Lu3ZrO in Pm-3m by rSCAN => ΔH_f -1.16 eV/atom
Ba4Zn4SiGePb2 in Imm2 by SevenNet-l3i5 (machine-learned potential) => ΔH_f -0.42 eV/atom
Mg6SeO5 in P31m by DFT (PBEsol) => ΔH_f -2.40 eV/atom
intermetallic Pd7Sn in Fm-3m by DFT (LDA) => ΔH_f -0.28 eV/atom
Ti3TaIn2 in P-3m1 by DFT (r2SCAN) => ΔH_f -0.19 eV/atom
Zn3CdO4 (zinc cadmium oxide) in Pmmm by vdW-DF2 => ΔH_f -1.38 eV/atom
MgZnS2 in R3m by WC (remark: doubtful: it includes the strain energy of another functional's geometry) => ΔH_f -1.12 eV/atom
Al6NP5 in Pmm2 by DFT (LDA) (remark: doubtful: it includes the strain energy of another functional's geometry) => ΔH_f -0.67 eV/atom
Hf3Si3N8 in R-3m by MACE-MPA-0 (machine-learned potential) => ΔH_f -1.05 eV/atom
InAlGe2 (indium aluminum germanide) in P4/mmm by optB88-vdW => ΔH_f 0.17 eV/atom
HfZrZnN (hafnium zirconium zinc nitride) in C2/m by DFT (PBEsol) => ΔH_f -1.07 eV/atom
SiPtO4 in P2/m by AM05 => ΔH_f -1.58 eV/atom